Computed values

the gas-phase protolysis TiH3Cl + H2 → TiH4 + HCl was studied in ωB97X-D3(BJ), where its Ti–Cl interatomic distance for the bond that reacts in the first reactant equals 2.17 angstrom, its Mayer bond order (MBO) of the reactive Ti–Cl bond in the first reactant equals 1.12, its first reactant's Hirshfeld charge on titanium equals 0.52 e, its reacting H–H bond distance in reactant 2 equals 0.76 angstrom and its bond order (Mayer) of the second reactant's H-H bond involved in the reaction equals 1.00.